Simulation summary

| Compound | Symmetry | System | Method | Remark | Result |
|---|---|---|---|---|---|
| MgO | Fm-3m | interstitial Al, charge +3, no free-carrier scattering | HSE06 (partly with r²SCAN force constants) + T-matrix and Boltzmann transport | the same calculation in r2SCAN missed its lab check on dopants that give free carriers; the defect's scattering is probably a little low | κ_lat(300 K) at a defect concentration of 1×10¹⁷ cm⁻³ 54.8 W/mK; κ_lat(300 K) at a defect concentration of 1×10¹⁸ cm⁻³ 54.3 W/mK; κph (T = 300 K, n_def = 1 × 10¹⁹ cm⁻³) 50.0 W/mK; lattice thermal conductivity κL (300 K, 1e20 defects/cm³) 31.7 W/mK; kL (300 K, defect conc. 1e21 cm⁻³) 13.2 W/mK |
| Cu(100) (clean surface) | - | (dimethylamino)trimethylsilane adsorbed, simulation cell cross-section 1.01 nm² | r²SCAN+rVV10 | - | adsorption energy for molecular (undissociated) adsorption, negative if favourable -1.08 eV |